DFT results

* beta-Si3N4, Va_Si[0] center, 42 atoms per supercell: PBE+D3(BJ) (remark: doubtful: the moment doesn't fit the electron count, so bands are partly filled on this k-mesh) net spin magnetization integrated over the cell 3.834 μB, largest atomic spin magnetic moment 0.669 μB